## a-MoO3 surface (4.1 OH nm⁻²) representing the native oxide of molybdenum, reaction O-H* + MoO2Cl2 → O-MoO2Cl* + HCl at a full inhibitor layer of acetic acid (bound by AcOH + OH* → C2H3O2* + H2O; 4.1 per nm²), less one molecule per cell,, 1.46 nm² slab cell, gas phase at 10 Pa
transition-state theory on r2SCAN+rVV10 results
remark: not checked against measurements; a structure isn't fully relaxed; from a constrained structure, not a true saddle; one patch of a glass that a learned potential made; the reference layer relaxed to a lower form; with estimated vibrations
log10 of the net turnover frequency in s⁻¹ at 250 °C, neglecting competing reactions: 1.2
log10 of the net turnover frequency in s⁻¹ at 400 °C, neglecting competing reactions: 0.7
log10 of the net turnover frequency in s⁻¹ at 550 °C, neglecting competing reactions: 0.4

## amorphous HfO2 with 6.7 OH per nm², reaction C6H4N3* + H* → benzotriazole at a full inhibitor layer of benzotriazole (bound by benzotriazole + OH* → C6H4N3* + H2O; 4.2 per nm²), 1.19 nm² cell
transition-state theory on optB88-vdW//r2SCAN+rVV10 results
remark: r2SCAN+rVV10 missed its lab check on layers' densities and losses; one patch of a glass that a learned potential made; the loss may only thin the layer
log10 of the net turnover frequency in s⁻¹ at 150 °C, neglecting competing reactions: 0.4
log10 of the net turnover frequency in s⁻¹ at 250 °C, neglecting competing reactions: 3.6
log10 of the net turnover frequency in s⁻¹ at 350 °C, neglecting competing reactions: 5.7
log10 of the net turnover frequency in s⁻¹ at 450 °C, neglecting competing reactions: 7.2